Calculated properties

We ran r2SCAN+rVV10 on RuSb2Te (Immm) and found that its permittivity at 633 nm (ε1) is 22 and its permittivity at 633 nm (ε2) is 17.
When Au2Ba2BiSb (P-6m2) is calculated with r2SCAN+rVV10, the permittivity at 633 nm (ε1) is 12 and the permittivity at 633 nm (ε2) is 25.
When LiMg3Rh2 (P-3m1) is calculated with DFT (r2SCAN), the permittivity at 633 nm (ε1) is -9.7 and the permittivity at 633 nm (ε2) is 14.
We ran DFT (r2SCAN) on NiScTi (Pnma) and found that its permittivity at 633 nm (ε1) is 3.1 and its permittivity at 633 nm (ε2) is 17.
We ran DFT (r2SCAN) on Al3MoSc4 (I4/mmm) and found that its permittivity at 633 nm (ε1) is 10 and its permittivity at 633 nm (ε2) is 25.
When NRuV2 (P6_3/mmc) is calculated with DFT (r2SCAN), the permittivity at 633 nm (ε1) is -1.7 and the permittivity at 633 nm (ε2) is 42.
We ran DFT (r2SCAN) on Ni2SiZn3 (Fd-3m) and found that its permittivity at 633 nm (ε1) is 1.4 and its permittivity at 633 nm (ε2) is 28.
We ran DFT (r2SCAN) on BaLa2Ag2In2 (R-3m) and found that its permittivity at 633 nm (ε1) is -2.2 and its permittivity at 633 nm (ε2) is 19.